Calculated properties

o-HfO₂ (Pca2₁), oxygen-site vacancy neighboring a zirconium-on-hafnium substitution, charge +1, spin 1/2, on the O site with 3 Hf at a mean 2.10 Å, about C1 symmetry, nucleus: O with 4 Hf at 2.09 to 2.34 Å, 4.46 Å from the atom with the most spin
functional: r2SCAN on HSE06 geometries
remark: the electron may be partly the host's own
atomic spin population (Voronoi partitioning): 0.063 electrons